Simulation summary

At the r2SCAN+rVV10 level, Ag2CuSbSe4 (I-42m) shows an elastic constant (C11) of 64.8 GPa, an elastic constant (C12) of 49.8 GPa, an elastic constant (C13) of 52.3 GPa, an elastic constant (C33) of 77.4 GPa, an elastic constant (C44) of 17.3 GPa and an elastic constant (C66) of 22.6 GPa.
At the r2SCAN+rVV10 level, K2ScHCl6 (C2/m) shows a field gradient Vzz (K) of 0.87 ×10²¹ V/m², a field gradient's asymmetry (K) of 0.39, a quadrupole coupling size (K) of 1.26 MHz, a highest NQR line (K) of 0.648 MHz, a field gradient Vzz (Sc) of 3.90 ×10²¹ V/m² and a field gradient's asymmetry (Sc) of 0.90.
At the HSE06 level, trigonal LiPbRhF6 (P-31c) shows a calculated least direct gap of 4.07 eV, a calculated band gap with spin-orbit coupling of 3.87 eV and a calculated least direct gap with spin-orbit coupling of 3.94 eV.
At the r2SCAN+rVV10 level, orthorhombic GePS (Pnna) shows a band centre from the valence band top (filled shells, S 3p) of -2.67 eV.
At the r²SCAN level, tetragonal Mg2Pd9Ag (P4/mmm) shows a mean Bader basin volume (Mg) of 5.3 Å³, a mean Bader basin volume (Pd) of 17.5 Å³ and a mean Bader basin volume (Ag) of 14.9 Å³.
According to r²SCAN, tetragonal YbZr2H7 (I4mm) has a mean Bader charge (Yb) of 1.52 e, a mean Bader charge (Zr) of 1.73 e and a mean Bader charge (H) of -0.71 e.
According to r²SCAN, triclinic ordered Ge0.4375Si0.5625 (P1) has an electron density of states mass of 0.69 m_e, an effective density of conduction states at 300 K of 1.4e+19 per cm³, a distance to the next conduction band of 0.02 eV, a hole mass of 0.29 m_e, a hole density of states mass of 0.68 m_e and an effective density of valence states at 300 K of 1.4e+19 per cm³.
At the r²SCAN level, monoclinic ScPt2Zn2 (P2_1/m) shows a mean Bader basin volume (Sc) of 9.7 Å³, a mean Bader basin volume (Pt) of 21.3 Å³ and a mean Bader basin volume (Zn) of 12.6 Å³.
According to r²SCAN, rhombohedral Ta2Cr3Si (R-3m) has an absorption of a small sphere in water (400 to 700 nm) of 11 μm²/μm³ and an absorption of a small sphere in water (700 to 1350 nm) of 3.2 μm²/μm³.
At the r²SCAN level, rhombohedral LaNiZnAl (R3m) shows an electrons per atom (filled shells, Zn 3d) of 9.9, a band centre from the Fermi level (filled shells, Zn 3d) of -7.63 eV, an electrons per atom (filled shells, Al 3p) of 2.7 and a band centre from the Fermi level (filled shells, Al 3p) of -2.65 eV.
At the r²SCAN level, monoclinic LiEuLuS3 (C2/m) shows a volume of 21.1 Å³/atom.
According to r²SCAN, tetragonal TiCuGaSi (P4/nmm) has a resistivity times mean free path along worst axis of 13.7 ×10⁻¹⁶ Ω m².
At the r²SCAN level, ZnGaPS (R3m) shows a mean Bader basin volume (Zn) of 13.8 Å³, a mean Bader basin volume (Ga) of 14.2 Å³, a mean Bader basin volume (P) of 25.9 Å³ and a mean Bader basin volume (S) of 26.0 Å³.
According to r²SCAN, monoclinic V8Mo3 (C2/m) has an interband ε2 (3 eV) of 23 and an interband ε2 (5 eV) of 13.
At the r²SCAN level, IrGeAs (P21/c) shows a permittivity at 633 nm (ε1) of 20 and a permittivity at 633 nm (ε2) of 10.
At the r2SCAN + spin-orbit coupling level, rhombohedral ordered K0.5Na0.5PaO3 (R3) shows a valence spin splitting of 110 meV, a valence spin splitting coefficient α of 0.69 eV Å, a conduction spin splitting of 18 meV and a conduction spin splitting coefficient α of 0.11 eV Å.
At the r2SCAN+rVV10 shifted to the HSE06 gap level, Sn2SeS3 (R-3m) shows a refractive index at 589 nm (across c) of 2.95 and a refractive index at 589 nm (along c) of 2.76.
According to r²SCAN, Sc3AuAl3Si2 (P-62m) has a states at Fermi level with spin-orbit coupling of 0.54 per eV per atom.
According to r²SCAN, rhombohedral Y2NiRh3 (R-3m) has a states at the Fermi level of 0.65 per eV per atom.
At the r2SCAN+rVV10 level, orthorhombic CsRbLiI3 (Cmcm) shows a volume of 41.6 Å³/atom.
At the r²SCAN level, monoclinic Pd2RuF8 (C2/m) shows an elastic constant (C44) of 14.9 GPa, an elastic constant (C55) of 6.1 GPa, an elastic constant (C66) of 11.0 GPa, an elastic constant (C15) of -17.2 GPa, an elastic constant (C25) of -1.2 GPa and an elastic constant (C35) of -10.9 GPa.
According to r2SCAN+rVV10, tetragonal Pb4GeS5 (I4) has a mean Bader basin volume (Pb) of 24.2 Å³, a mean Bader basin volume (Ge) of 19.2 Å³ and a mean Bader basin volume (S) of 27.3 Å³.
At the r²SCAN level, trigonal YInTeO6 (P312) shows a distance to the next valence band of 0.00 eV.
At the r²SCAN level, tetragonal VPd9Ag2 (P4/mmm) shows a nearest neighbours (Pd–Pd) of 2.71 Å, a nearest neighbours (V–Pd) of 2.71 Å and a nearest neighbours (Pd–Ag) of 2.77 Å.